DFT results

HfO4Zr in I4_1md, no. 109, (211) facet, top layer O, then Hf, O, O and Zr | DFT (r2SCAN) | averaged surface energy E_surf: 1.64 J/m² | azimuthally averaged mean surface stress (tensile > 0): -0.4 N/m
As4Ba2Fe2OTi2 in I4/mmm, no. 139, (101) facet, top layer As, then Ti and, on the other side, top layer As, then Fe | DFT (r2SCAN) | averaged surface energy E_surf: 1.08 J/m² | azimuthally averaged mean surface stress (tensile > 0): 0.4 N/m
β-FeHTi in Pmma, no. 51, (101) facet, top layer H, then Fe and, on the other side, top layer Fe, then Ti2H | DFT (r2SCAN) | averaged surface energy E_surf: 2.22 J/m² | azimuthally averaged mean surface stress (tensile > 0): 1.0 N/m
N8SiTi7 in Fm-3m, no. 225, (111) facet, top layer 2 N (out of 3 N), then Ti3Si and, on the other side, top layer N (out of 3 N), then N | DFT (r2SCAN) | averaged surface energy E_surf: 2.56 J/m² | azimuthally averaged mean surface stress (tensile > 0): 0.8 N/m
SiSn3Zr5 in P6_3/mcm, no. 193, (0001) facet, top layer ZrSi (out of Zr2Si), then Zr3Sn3 and, on the other side, top layer Zr (out of Zr2Si), then Zr3Sn3 | DFT (r2SCAN) | averaged surface energy E_surf: 1.73 J/m² | azimuthally averaged mean surface stress (tensile > 0): 0.9 N/m
IrRh3Sr2 in R-3m, no. 166, (01-12) facet, top layer 2 Rh, then Sr and, on the other side, top layer Sr, then RhIr | DFT (r2SCAN) | averaged surface energy E_surf: 1.45 J/m² | azimuthally averaged mean surface stress (tensile > 0): 1.7 N/m
FeO7RhSr3 in I4mm, no. 107, (101) facet, top layer a half-occupied layer of Sr, then O, Sr and O | DFT (r2SCAN) | averaged surface energy E_surf: 1.11 J/m² | azimuthally averaged mean surface stress (tensile > 0): 1.6 N/m
MnNiP in P-62m, no. 189, (0001) facet, top layer Ni3P2, then Mn3P and, on the other side, top layer Mn3P, then Ni3P2 | DFT (r2SCAN) | averaged surface energy E_surf: 1.69 J/m² | azimuthally averaged mean surface stress (tensile > 0): 0.8 N/m
Bi4Ca10O3 in I4/mmm, no. 139, (001) facet, top layer CaBi, then Ca2O and, on the other side, top layer O, then 2 Ca | r2SCAN+rVV10 | averaged surface energy E_surf: 0.48 J/m² | azimuthally averaged mean surface stress (tensile > 0): 0.9 N/m
Ag5Cu in P4/mmm, no. 123, (001) facet, top layer Ag, then Ag, Ag and Cu and, on the other side, top layer Ag, then Ag and Cu | DFT (r2SCAN) | averaged surface energy E_surf: 1.01 J/m² | azimuthally averaged mean surface stress (tensile > 0): 1.2 N/m
Cu2Sn2Sr in C2/m, no. 12, (100) facet, top layer Sn, then Cu and, on the other side, top layer Sr, then Sn | DFT (r2SCAN) | averaged surface energy E_surf: 0.80 J/m² | azimuthally averaged mean surface stress (tensile > 0): -0.4 N/m
Ba3MnS6Y in R-3c, no. 167, (01-12) facet, top layer a half-occupied layer of Ba, then S | r2SCAN+rVV10 | averaged surface energy E_surf: 0.90 J/m² | azimuthally averaged mean surface stress (tensile > 0): 0.4 N/m
MgPt2Zr in Fm-3m, no. 225, (111) facet, top layer Mg, then Pt and, on the other side, top layer Pt, then Zr | DFT (r2SCAN) | averaged surface energy E_surf: 1.46 J/m² | azimuthally averaged mean surface stress (tensile > 0): 1.5 N/m
Ca8Al3 in P-1, (010) surface, ending in Al over 2 Ca and, on the other side, ending in Ca over Ca2Al | DFT (r2SCAN) | averaged surface energy E_surf: 0.69 J/m² | azimuthally averaged mean surface stress (tensile > 0): 0.3 N/m
PuRh2Si2 in I4/mmm, no. 139, (101) facet, top layer Pu, then Rh and, on the other side, top layer Rh, then Si | DFT (r2SCAN) | averaged surface energy E_surf: 1.98 J/m² | azimuthally averaged mean surface stress (tensile > 0): 1.1 N/m
TaCr2 in P63/mmc, (10-11) surface, ending in half a plane of Ta over 2 Cr and, on the other side, ending in half a plane of Ta over TaCr | DFT (r2SCAN) | averaged surface energy E_surf: 3.66 J/m² | azimuthally averaged mean surface stress (tensile > 0): 3.4 N/m
MnGa2Se4 in I-4, (001) surface, ending in half a plane of Ga over 2 Se | DFT (r2SCAN) | averaged surface energy E_surf: 0.75 J/m² | E_SS − E_V (filled surface states): 0.29 eV | energy of the lowest unoccupied surface state below the CBM: 0.92 eV | azimuthally averaged mean surface stress (tensile > 0): 0.6 N/m
AlCuGeS4 in I-4, no. 82, (001) facet, top layer a half-occupied layer of Ge, then 2 S | DFT (r2SCAN) | averaged surface energy E_surf: 0.69 J/m² | E_SS − E_V (filled surface states): 0.21 eV | energy of the lowest unoccupied surface state below the CBM: 0.42 eV | azimuthally averaged mean surface stress (tensile > 0): 1.1 N/m
InNTb3 in Pm-3m, no. 221, (111) facet, top layer Tb3In, then N and, on the other side, top layer N, then Tb3In | DFT (r2SCAN) | averaged surface energy E_surf: 1.53 J/m² | azimuthally averaged mean surface stress (tensile > 0): 0.3 N/m
Cr8P5 in Amm2, (011) surface, ending in CrP over P and, on the other side, ending in P over Cr | DFT (r2SCAN) | averaged surface energy E_surf: 1.29 J/m² | azimuthally averaged mean surface stress (tensile > 0): 0.8 N/m
Ta10Ga6C in P-31m, (0001) surface, ending in 2 Ta over Ta3Ga3 and, on the other side, ending in Ta3Ga3 over Ta2C | DFT (r2SCAN) | averaged surface energy E_surf: 2.46 J/m² | azimuthally averaged mean surface stress (tensile > 0): 3.1 N/m
La3O6V in Cmc2_1, no. 36, (221) facet, top layer 2 O, then O and LaVO2 and, on the other side, top layer O, then O and O | r2SCAN+U | averaged surface energy E_surf: 0.79 J/m² | E_SS − E_V (filled surface states): 0.39 eV | azimuthally averaged mean surface stress (tensile > 0): 0.8 N/m
Au2Ho2Sn in P4_2/mnm, no. 136, (100) facet, top layer 2 Sn, then 2 Au and, on the other side, top layer 2 Au, then Ho | DFT (r2SCAN) | averaged surface energy E_surf: 1.15 J/m² | azimuthally averaged mean surface stress (tensile > 0): 1.9 N/m
BaGeNiSn2 in I4mm, no. 107, (101) facet, top layer a half-occupied layer of Ba, then Sn and Ni and, on the other side, top layer a half-occupied layer of Ba, then Sn and Ge | DFT (r2SCAN) | averaged surface energy E_surf: 0.75 J/m² | azimuthally averaged mean surface stress (tensile > 0): 1.7 N/m
AsCu3F6O2 in C2/m, no. 12, (110) facet, top layer O, then 2 Cu and, on the other side, top layer F, then F and F | r2SCAN+rVV10 | averaged surface energy E_surf: 0.55 J/m² | azimuthally averaged mean surface stress (tensile > 0): 0.1 N/m
La5Ge6 in Cmmm, (010) surface, ending in La over Ge | DFT (r2SCAN) | averaged surface energy E_surf: 0.70 J/m² | azimuthally averaged mean surface stress (tensile > 0): 1.3 N/m
Ag2AlF7Zn in Imma, no. 74, (110) facet, top layer a half-occupied layer of F, then F and F | DFT (r2SCAN) | averaged surface energy E_surf: 0.62 J/m² | E_SS − E_V (filled surface states): 0.31 eV | azimuthally averaged mean surface stress (tensile > 0): 1.1 N/m
Be2GeP4Sn in I-4, no. 82, (110) facet, top layer P, then BeGe and, on the other side, top layer P, then BeSn | DFT (r2SCAN) | averaged surface energy E_surf: 1.04 J/m² | energy of the lowest unoccupied surface state below the CBM: 0.56 eV | azimuthally averaged mean surface stress (tensile > 0): 0.5 N/m
Ba7Bi2O2Sn in I4/mmm, no. 139, (103) facet, top layer Sn, then Ba and, on the other side, top layer Ba, then BaO | r2SCAN+rVV10 | averaged surface energy E_surf: 0.77 J/m² | azimuthally averaged mean surface stress (tensile > 0): 0.3 N/m
Co4Ni3 in Immm, (011) surface, ending in Ni over Ni and Co and, on the other side, ending in Ni over Co | DFT (r2SCAN) | averaged surface energy E_surf: 2.69 J/m² | azimuthally averaged mean surface stress (tensile > 0): 0.8 N/m
NOZr6 in R-3, no. 148, (10-11) facet, top layer Zr, then Zr, Zr and N and, on the other side, top layer O, then Zr | DFT (r2SCAN) | averaged surface energy E_surf: 1.95 J/m² | azimuthally averaged mean surface stress (tensile > 0): 1.9 N/m
Ag2InGaSe4 in I-4, (101) surface, ending in Ag over Se and, on the other side, ending in Se over Ga, Se and In | r2SCAN+rVV10 | averaged surface energy E_surf: 0.47 J/m² | azimuthally averaged mean surface stress (tensile > 0): 0.2 N/m